Computed values

| Formula | Space group | System | Method | Remark | Work function [eV] |
|---|---|---|---|---|---|
| GeSi$_6$C(11$\bar{2}$0) slab | R3m, No. 160 | 7.4 Å thin film | GGA-PBEsol | - | 4.9 |
| RuAl2 | Fddd | (001) surface, 8.8 Å film | r²SCAN | - | 4.5 |
| MgRuIrGe(110) slab | F$\bar{4}$3m, No. 216 | 4.3 Å thin film | r²SCAN | - | 4.2 |
| W$_3$Al$_8$ | - | (100)-oriented film, ~13 Å thick ({320} of the parent tetragonal lattice) | GGA-PBEsol | - | 4.2 |
| TiNb(110) slab | Pm$\bar{3}$m, No. 221 | 18.2 Å thin film | GGA-PBEsol | - | 4.6 |
| ThIrBi | - | (110)-oriented film, ≈7 Å thick, Th → Sc substitution at the outermost Th sites | mBEEF | - | 4.1 |
| VHf$_3$NbC$_5$ | - | (010)-oriented film, ~9 Å thick, indexed on the ordered crystal's axes | HSE | - | 3.8 |
| Y$_6$N$_5$F(010) slab | C2/m, No. 12 | 10.3 Å thin film | GGA-PBEsol | - | 3.0 |
| Ru3RhAl4 | I4/mmm | (100) surface, 4.2 Å film | GGA-PBEsol | - | 4.8 |
| SrMgAg | - | (100)-oriented film, thickness: approx. 9 Å, indexing: ordered cell, substitution: Cu for outermost Ag | HSE12+SOC | - | 2.9 |
| Mn$_2$Pt$_5$Zn(100) slab | Pbam, No. 55 | 5.4 Å thin film | r²SCAN | - | 4.6 |
| CrP | - | (100)-oriented film, ≈9 Å thick, Cr → Mo substitution at the outermost Cr sites | LDA | - | 5.2 |
| Ca$_3$Mg$_2$Zn$_2$ | - | (100)-oriented film, thickness: approx. 11 Å, indexing: ordered cell, substitution: Cd for outermost Mg | HSE | - | 3.2 |
| ScNiSn | P-62m | (10-10) surface, 12.3 Å film | GGA-PBEsol | - | 3.8 |
| LaPtAs(11$\bar{2}$0) slab | P$\bar{6}$m2, No. 187 | 4.3 Å thin film | GGA-PBEsol | - | 3.7 |
| Ca$_2$AuGe$_2$(010) slab | C2/m, No. 12 | 6.6 Å thin film | optB88-vdW | - | 3.9 |
| Ca$_8$Mg$_2$Rh(001) slab | C2/m, No. 12 | 13.4 Å thin film | r2SCAN+SOC | - | 2.9 |
| CaRuSn(100) slab | P4/nmm, No. 129 | 11.3 Å thin film | r²SCAN | - | 3.6 |
| YZrN$_2$(110) slab | P4/mmm, No. 123 | 7.0 Å thin film | GGA-PBEsol | - | 2.0 |
| CuPtSb(001) slab | Cmce, No. 64 | 9.7 Å thin film | LDA | - | 4.8 |
| VB(001) slab | Pnma, No. 62 | 4.3 Å thin film | r²SCAN | - | 4.2 |
| chalcopyrite-ordered Ga$_2$AsSb(110) slab | - | 6.3 Å thin film | GGA-PBEsol | - | 4.8 |
| PtAuCuIn(100) slab | I$\bar{4}$m2, No. 119 | 4.0 Å thin film | GGA-PBEsol | doubtful | 4.5 |
| Sc$_2$N(11$\bar{2}$0) slab | P6$_3$mc, No. 186 | 6.4 Å thin film | HSE | - | 3.1 |
| PdNi$_3$(10$\bar{1}$0) slab | R$\bar{3}$m, No. 166 | 5.9 Å thin film | GGA-PBEsol | - | 4.9 |
| Mg$_6$PtAg$_2$(10$\bar{1}$0) slab | P$\bar{3}$m1, No. 164 | 12.2 Å thin film | MS-PBEl | - | 3.7 |
| NbMoSe$_2$Te$_2$ | Cm, No. 8 | freestanding sheet, 2-layer slab | LDA+SOC | doubtful | 5.2 |
| Zr$_3$Pd$_5$(110) slab | P4/mmm, No. 123 | 12.2 Å thin film | r²SCAN | - | 4.0 |
| Ni$_3$AgSn$_3$(010) slab | Cm, No. 8 | 8.2 Å thin film | HISS | - | 4.5 |
| FePd$_6$Zn$_5$(100) slab | C2/m, No. 12 | 6.5 Å thin film | optB88-vdW | - | 4.6 |
| Ba$_5$Ca | - | (10$\bar{1}$0)-oriented film, ~13 Å slab cut parallel to {11-20} of the hexagonal parent structure, with Mg occupying the outermost Ba sites | r²SCAN | - | 3.1 |
| MgZr$_2$Pt(110) slab | P4mm, No. 99 | 7.0 Å thin film | HSE | - | 3.8 |